DFT results

With v2-sregTM, we obtain for MgPd5Al2 [I4/mmm, no. 139] (remark: doubtful: the average over energy may be far from the value at the Fermi level itself, and can even change the other way) a DOS within ~0.2 eV of EF of 0.347 states/eV per atom.